Computed values

Task: estimate the rev-vdW-DF2 result for the H-transfer step from adsorbed CCHCHCCHO to the Rh(211) surface, CCHCHCCHO* → CCHCHCCO* + H*.
Answer: C-H distance in the transition state (breaking bond) 1.54 Å, magnitude of the transition state's imaginary frequency (rigid slab) 744 cm-1, net Bader charge on the adsorbate in the transition state -1.01 e and zero-point correction to the forward barrier -0.19 eV

Task: estimate the rev-vdW-DF2 result for CHNH2(a) → CNH2(a) + H(a) on NiSi(111)-Ni/Si.
Answer: C-H distance in the transition state (breaking bond) 1.62 Å, magnitude of the transition state's imaginary frequency (rigid slab) 949 cm-1, net Bader charge on the adsorbate in the transition state -1.35 e and zero-point correction to the forward barrier -0.21 eV

Task: estimate the rev-vdW-DF2 result for the reaction Ru(dmbd)(CO)3* → Ru(CH3C(CH)C(CH2)CH3)(CO)3* + H* on Ru(10-11) (dmbd: 2,3-dimethylbutadiene) (remark: it probably has a faster way to split).
Answer: C-H distance in the transition state (breaking bond) 1.55 Å, magnitude of the transition state's imaginary frequency (rigid slab) 935 cm-1, net Bader charge on the adsorbate in the transition state -1.23 e and zero-point correction to the forward barrier -0.15 eV

Task: estimate the rev-vdW-DF2 result for the reaction Mo(C6H6)2* → Mo(cyclo[CCHCHCHCHCH])(C6H6)* + H* on Mo(110) precovered with 4.6 NH per nm² (1.75 nm² cell).
Answer: C-H distance in the transition state (breaking bond) 1.65 Å, magnitude of the transition state's imaginary frequency (rigid slab) 959 cm-1, net Bader charge on the adsorbate in the transition state -1.10 e and zero-point correction to the forward barrier -0.18 eV